Task: estimate the PBE+D3(BJ) result for zinc-blende InN (-2.4% biaxial strain in the (001) plane).
Answer: strain energy E_s 7.791 meV/atom and mean biaxial stress (tension positive) -3.381 GPa

Q: What does PET-OMAD-S (machine-learned potential) give for ilmenite-type ZnGeO3 (R-3) (-1% biaxial strain in the (10-10) plane)?
A: The strain energy E_s is 1.824 meV/atom and the mean biaxial stress (tension positive) is -2.985 GPa.

Task: estimate the PBE+rVV10L result for MoSTe (R3m, No. 160) (+1.5% biaxial strain in the (0001) plane).
Answer: strain energy E_s 5.623 meV/atom and mean biaxial stress (tension positive) 2.797 GPa

Q: What does PET-OMAD-S (machine-learned potential) give for lautite (CuAsS) (+1% biaxial strain in the (001) plane)?
A: The strain energy E_s is 0.992 meV/atom and the mean biaxial stress (tension positive) is 0.834 GPa.

Q: What does rev-vdW-DF2 give for InI3 (P21/c) (-3% biaxial strain in the (001) plane)?
A: The strain energy E_s is 3.622 meV/atom and the mean biaxial stress (tension positive) is -0.477 GPa.

Task: estimate the DFT-PBEsol result for CuPt-ordered Ga0.5Al0.5As (-3% uniaxial strain along [0001]).
Answer: strain energy E_s 8.252 meV/atom and stress along the uniaxial loading direction (positive for tension) -3.792 GPa

Q: What does PBE+D3(BJ) give for Mo3TaS8 (Imm2, No. 44) (+1% uniaxial strain along [001])?
A: The strain energy E_s is 1.007 meV/atom and the stress along the uniaxial loading direction (positive for tension) is 2.014 GPa.

Task: estimate the SevenNet-0 (machine-learned potential) result for RuZrSr2O6 (I4/m, No. 87) (+2.4% uniaxial strain along [100]).
Answer: strain energy E_s 3.490 meV/atom and stress along the uniaxial loading direction (positive for tension) 3.494 GPa

Q: What does PET-OMat-S (machine-learned potential) give for Ga (I-43d) (+1.6% uniaxial strain along [111])?
A: The strain energy E_s is -2.041 meV/atom and the stress along the uniaxial loading direction (positive for tension) is -0.772 GPa.

Q: What does MACE-MPA-0 (machine-learned potential) give for AlFe2BiO6 (R3, No. 146) (-4.5% biaxial strain in the (0001) plane)?
A: The strain energy E_s is 34.04 meV/atom and the mean biaxial stress (tension positive) is -10.59 GPa.

Task: estimate the CHGNet 0.3.0 (machine-learned potential) result for NbVO4 (P-421m, No. 113) (-1.6% biaxial strain in the (110) plane).
Answer: strain energy E_s 7.151 meV/atom and mean biaxial stress (tension positive) -6.734 GPa

Task: estimate the PET-OMat-S (machine-learned potential) result for CuBa2O2Cl (R-3m, No. 166) (+2% biaxial strain in the (0001) plane).
Answer: strain energy E_s 4.919 meV/atom and mean biaxial stress (tension positive) 1.492 GPa

Q: What does MACE-MPA-0+D3(BJ) (machine-learned potential) give for ScIn3N4 (Pm-3m) (-4.5% biaxial strain in the (001) plane)?
A: The strain energy E_s is 62.60 meV/atom and the mean biaxial stress (tension positive) is -19.84 GPa.

Q: What does DFT-PBE give for GaInCu2O4 (P-3m1, No. 164) (+2.4% biaxial strain in the (0001) plane)?
A: The strain energy E_s is 8.705 meV/atom and the mean biaxial stress (tension positive) is 4.356 GPa.

Q: What does DFT-PBE give for TiZrBa2O6 (Fm-3m, No. 225) (-1.5% uniaxial strain along [111], other dimensions held)?
A: The strain energy E_s is 3.056 meV/atom and the stress along the uniaxial loading direction (positive for tension) is -4.486 GPa.

Q: What does DFT-PBEsol give for NaLi2CuO2 (I4mm) (+1.5% biaxial strain in the (001) plane)?
A: The strain energy E_s is 1.069 meV/atom and the mean biaxial stress (tension positive) is 1.247 GPa.

Task: estimate the PET-MAD-S 1.6+D3(BJ) (machine-learned potential) result for Cd3SeTe2 (Imm2) (+2.4% shear strain between [010] and [100]).
Answer: strain energy E_s 0.394 meV/atom and σ_shear 0.168 GPa

Q: What does PET-OMat-S (machine-learned potential) give for a sheet of Bi2Sb2Te3Se3 (+0.8% biaxial strain in its plane)?
A: The strain energy E_s is 0.787 meV/atom and the mean in-plane stress (σ_xx + σ_yy)/2 (negative in compression) is 0.494 N/m.

Q: What does DFT (LDA) give for AlPO4 (I-4) (-0.75% biaxial strain in the (001) plane)?
A: The strain energy E_s is 0.141 meV/atom and the mean biaxial stress (tension positive) is -0.205 GPa.

Task: estimate the DFT-PBE result for Ga2In2As3P (P3m1, No. 156) (+1% biaxial strain in the (10-10) plane).
Answer: strain energy E_s 1.750 meV/atom and mean biaxial stress (tension positive) 1.108 GPa

Q: What does PBE+D3(BJ) give for ordered MoS1.5Te0.5 (Imm2, No. 44) (+2.25% biaxial strain in the (010) plane, other dimensions held)?
A: The strain energy E_s is 13.16 meV/atom and the mean biaxial stress (tension positive) is 4.911 GPa.

Q: What does PET-OMAD-S (machine-learned potential) give for an atomically thin sheet of BiSbSeTe2 (+2% biaxial strain in its plane)?
A: The strain energy E_s is 4.695 meV/atom and the mean in-plane stress (σ_xx + σ_yy)/2 (negative in compression) is 1.179 N/m.

Q: What does PET-OMAD-S (machine-learned potential) give for CsCl-type CsBr (Pm-3m) (-2.4% biaxial strain in the (110) plane)?
A: The strain energy E_s is 4.651 meV/atom and the mean biaxial stress (tension positive) is -0.873 GPa.

Q: What does PET-OMAD-S (machine-learned potential) give for Nb2TaCN2 (Immm, No. 71) (+1.5% uniaxial strain along [010])?
A: The strain energy E_s is 4.154 meV/atom and the stress along the uniaxial loading direction (positive for tension) is 8.123 GPa.

Q: What does PET-OMat-S (machine-learned potential) give for MoNbO5 (Amm2, No. 38) (+2% biaxial strain in the (010) plane)?
A: The strain energy E_s is 12.51 meV/atom and the mean biaxial stress (tension positive) is 6.829 GPa.

Task: estimate the PET-MAD-S 1.6 (machine-learned potential) result for TiSiO4 (Cmmm, No. 65) (+1% biaxial strain in the (010) plane).
Answer: strain energy E_s 4.342 meV/atom and mean biaxial stress (tension positive) 7.519 GPa

Q: What does EAM (force field) give for CsCl-type NiAl (+1.5% biaxial strain in the (111) plane)?
A: The strain energy E_s is 5.503 meV/atom and the mean biaxial stress (tension positive) is 5.034 GPa.

Task: estimate the DFT-PBE result for Al2InScN4 (I-4, No. 82) (-1% biaxial strain in the (001) plane).
Answer: strain energy E_s 1.484 meV/atom and mean biaxial stress (tension positive) -1.812 GPa

Q: What does WC give for TiGe2O6 (C2, No. 5) (+1.5% biaxial strain in the (001) plane)?
A: The strain energy E_s is 0.949 meV/atom and the mean biaxial stress (tension positive) is 0.700 GPa.

Q: What does PET-OMat-S (machine-learned potential) give for FePt3Ni2 (P2/m) (+1.6% biaxial strain in the (001) plane, other dimensions held)?
A: The strain energy E_s is 4.503 meV/atom and the mean biaxial stress (tension positive) is 2.592 GPa.

Task: estimate the MACE-MPA-0 (machine-learned potential) result for Ni7IrGe2Si6 (Pm, No. 6) (+2% biaxial strain in the (001) plane).
Answer: strain energy E_s 6.785 meV/atom and mean biaxial stress (tension positive) 4.123 GPa

Task: estimate the MACE-MPA-0 (machine-learned potential) result for ordered Si0.5Sn0.5 (Pmma, No. 51) (-3% uniaxial strain along [010], other dimensions held).
Answer: strain energy E_s 6.974 meV/atom and stress along the uniaxial loading direction (positive for tension) -2.821 GPa